According to PW91, CdSr3F8 (C2/m) has a me* of 0.66 m_e.

According to PBE, Cs2PbSnCl6 (P4/m) (-1% uniaxial strain along [110]) has a me* of 0.27 m_e.

At the r2SCAN level, ordered Ge0.3Si0.7 (#44) shows a me* of 0.25 m_e.

At the PBEsol level, YNbO4 (#65) (2.5 GPa) shows a me* of 0.82 m_e.

At the r2SCAN level, Mg3Pb3Zn2S8 (C2/m) (remark: doubtful) shows a me* of 0.33 m_e.

According to PBE, ordered Zn0.5Hg0.5La2Se4 (#82) (biaxially strained by -2% in the (001) plane) has a me* of 0.33 m_e.

According to PBE, Hf3ZrSe8 (C2/m) (+1% biaxial strain in the (100) plane) (remark: doubtful) has a me* of 0.48 m_e.

According to PBEsol, GeSiS4 (I-4) (+1% biaxial strain in the (001) plane) has a me* of 0.84 m_e.

At the vdW-DF-C09 level, Na2S (#62) shows a me* of 0.25 m_e.

According to PBE+D3(BJ), Hf2ZrS6 (C2/m) (remark: doubtful) has a me* of 0.58 m_e.

According to GLLB-SC, orthorhombic MgSiN2 (#33) (biaxially strained by +3% in the (010) plane) has a me* of 0.36 m_e.

According to PBE+D3, ordered Hg0.25Mg0.75S0.75Te0.25 (#8) has a me* of 0.17 m_e.